Simulation summary

According to RPBE//rev-vdW-DF2, Ru(CO)4 adsorbed on Ru(0001) precovered with 5.0 O per nm² (1.59 nm² cell) (remark: the same calculation in rev-vdW-DF2 missed its lab check on clean surfaces; a ligand is bound by another atom than usual) has a surface binding energy of the adsorbate, E_b (negative if bound) of -1.57 eV.
At the r2SCAN+rVV10//rev-vdW-DF2 level, Ir(acac)3 adsorbed on Ir(111) precovered with 3.7 CO per nm² (1.61 nm² cell, acac: acetylacetonate) (remark: the same calculation in rev-vdW-DF2 missed its lab check on clean surfaces) shows a surface binding energy of the adsorbate, E_b (negative if bound) of -2.47 eV and an E_ads − E_ads(clean surface), positive if weaker of 0.59 eV.